r²SCAN+rVV10 shifted to the HSE06 gap predicts that Pu$_{3}$NpRb$_{4}$S$_{8}$ (space group R$\bar{3}$m, rhombohedral) has a refractive index at long wavelengths of 2.34, an electronic permittivity of 5.47, a refractive index at 589 nm of 2.31, a birefringence at long wavelengths of 0.333, a birefringence at 589 nm of 0.176 and an onset of direct absorption at 1 per μm of 1.73 eV.

r²SCAN+rVV10 shifted to the HSE06 gap gives ZnBaCsBr$_{5}$ (space group C2/c, monoclinic) a refractive index at long wavelengths of 1.70, an electronic permittivity of 2.89, a refractive index at 589 nm of 1.73, a birefringence at long wavelengths of 0.024, a birefringence at 589 nm of 0.026 and a Abbe number of 33.

r²SCAN+rVV10 shifted to the HSE06 gap gives AuRbBr$_{2}$Cl (space group I4/mmm, tetragonal) a refractive index at long wavelengths of 3.68, an electronic permittivity of 13.6, a birefringence at long wavelengths of 2.256, a birefringence at 589 nm of 1.169, an onset of direct absorption at 1 per μm of 0.65 eV and a calculated onset above band gap of 0.05 eV.

r²SCAN shifted to the HSE06 gap gives Ac2AsH2I (space group P-3m1) a refractive index at long wavelengths of 2.66, an electronic permittivity of 7.09, a refractive index at 589 nm of 2.98, a birefringence at long wavelengths of 0.005, a birefringence at 589 nm of 0.026 and an onset of direct absorption at 1 per μm of 2.51 eV.

r²SCAN+rVV10 shifted to the HSE06 gap predicts that CsCrSe3 (space group P-1) has a refractive index at long wavelengths of 2.94, an electronic permittivity of 8.63, a refractive index at 589 nm of 2.64, a birefringence at long wavelengths of 0.678, a birefringence at 589 nm of 0.962 and an onset of direct absorption at 1 per μm of 0.88 eV.

r²SCAN shifted to the HSE06 gap predicts that Sc$_{2}$ErNa$_{3}$Se$_{6}$ (space group C2/m, monoclinic) has a refractive index at long wavelengths of 2.43, an electronic permittivity of 5.90, a refractive index at 589 nm of 2.63, a birefringence at long wavelengths of 0.174, a birefringence at 589 nm of 0.258 and an onset of direct absorption at 1 per μm of 3.10 eV.

r²SCAN+rVV10 shifted to the HSE06 gap gives AuInS2 (space group Ibam) a refractive index at long wavelengths of 2.55, an electronic permittivity of 6.52, a refractive index at 589 nm of 2.73, a birefringence at long wavelengths of 0.183, a birefringence at 589 nm of 0.206 and an onset of direct absorption at 1 per μm of 2.88 eV.

r²SCAN+rVV10 shifted to the HSE06 gap gives C$_{15}$H$_{11}$ClN$_{4}$ (space group P$\bar{1}$, triclinic) a refractive index at long wavelengths of 2.03, an electronic permittivity of 4.11, a refractive index at 589 nm of 2.24, a birefringence at long wavelengths of 0.897, a birefringence at 589 nm of 1.285 and an onset of direct absorption at 1 per μm of 2.84 eV.

Experiment gives NaScS2O8 (β) a refractive index of 1.565 (single crystal, at 589 nm, least principal value). r²SCAN shifted to the HSE06 gap gives NaScS$_{2}$O$_{8}$ (space group C2/m, monoclinic) a refractive index at long wavelengths of 1.61, an electronic permittivity of 2.59, a refractive index at 589 nm of 1.62, a birefringence at long wavelengths of 0.014, a birefringence at 589 nm of 0.014 and a Abbe number of 60.

r²SCAN+rVV10 shifted to the HSE06 gap predicts that GdHBr$_{2}$ (space group P6$_{3}$/mmc, hexagonal) has a refractive index at long wavelengths of 2.04, an electronic permittivity of 4.15, a refractive index at 589 nm of 2.09, a birefringence at long wavelengths of 0.067, a birefringence at 589 nm of 0.077 and a Abbe number of 30.

r²SCAN shifted to the HSE06 gap+SOC predicts that PbBa$_{4}$S$_{5}$ (space group I4, tetragonal) has a refractive index at long wavelengths of 2.30, an electronic permittivity of 5.27, a refractive index at 589 nm of 2.46, a birefringence at long wavelengths of 0.011, a birefringence at 589 nm of 0.045 and a Abbe number of 9.5.

r²SCAN+rVV10 shifted to the HSE06 gap gives NpK$_{2}$O$_{2}$Cl$_{4}$ (space group C2/m, monoclinic) a refractive index at long wavelengths of 1.73, an electronic permittivity of 3.01, a refractive index at 589 nm of 1.77, a birefringence at long wavelengths of 0.039, a birefringence at 589 nm of 0.057 and a Abbe number of 31.

r²SCAN shifted to the HSE06 gap gives NaLiYb2F8 (space group Cmcm) a refractive index at long wavelengths of 1.42, an electronic permittivity of 2.03, a refractive index at 589 nm of 1.43, a birefringence at long wavelengths of 0.004, a birefringence at 589 nm of 0.004 and a Abbe number of 160.

r²SCAN+U shifted to the HSE06 gap gives FeAsO$_{4}$ (space group Pmn2$_{1}$, orthorhombic) a refractive index at long wavelengths of 2.03, an electronic permittivity of 4.12, a refractive index at 589 nm of 2.10, a birefringence at long wavelengths of 0.080, a birefringence at 589 nm of 0.086 and a Abbe number of 18.

r²SCAN+U shifted to the HSE06 gap predicts that VFeMg$_{30}$O$_{32}$ (space group P4/mmm, tetragonal) has a refractive index at long wavelengths of 1.72, an electronic permittivity of 2.96, a refractive index at 589 nm of 1.74, a birefringence at long wavelengths of 0.000, a birefringence at 589 nm of 0.001 and a Abbe number of 60.

r²SCAN+U shifted to the HSE06 gap predicts that hexagonal MnHoO$_{3}$ (space group P6$_{3}$cm, hexagonal) has a refractive index at long wavelengths of 2.08, an electronic permittivity of 4.32, a refractive index at 589 nm of 2.18, a birefringence at long wavelengths of 0.098, a birefringence at 589 nm of 0.059 and an onset of direct absorption at 1 per μm of 2.63 eV.